First-principles data

When P3N5 (amorphous) is measured, the optical gap is 5.1 eV (film, approximate value). SCAN+rVV10 gives γ-P₃N₅ (-3% strain applied along the [100] axis) a calculated bandgap of 3.2 eV.

LDA (VWN) gives AuPd in I4₁/amd, #141 (constrained to the PtPd lattice) a calculated bandgap of 0.0 eV.

Experimentally, TiSi (Pnma) has a band gap of 0 eV (metallic, no gap). v2-sregTM predicts that FeB-type TiSi in Pnma, #62 has a calculated bandgap of 0.0 eV.

AM05 gives HfNiSi4 in C2/m a calculated bandgap of 0.0 eV.